Computed values

Formula, Space group, Case, Functional, Volume per atom [A^3/atom]
CuAu-ordered GaAlN2, P-4m2, pressure: 16 GPa, r²SCAN, 10.2
YLaInSn, F-43m, -, PET-OMat-S (machine-learned potential), 29.0
Ag3NbSe4, P-43m, -, PET-OMat-S (machine-learned potential), 30.4
LaPdAuAg, R3m, -, SevenNet-l3i5 (machine-learned potential), 22.6